Compound; System; Theory; Remark; Cobalt 2p3/2 core-electron binding energy shift (ΔCEBE) from the same level in the substrate [eV]
clean Co(0001) surface; "surface Co atom (bonded to 9 Co, and to Si of the adsorbate; level with the adsorbate-free surface's top heavy atom) beside the adsorbed product of the step SiH3(NiPr2) → SiH3* + NiPr2*, adsorbed at an areal density of 1.19/nm²"; RPBE ΔSCF on r2SCAN+rVV10 geometries; "its lab check passed, but had no case like this; the product may have lower forms; about the mean of a spin-split line"; -0.04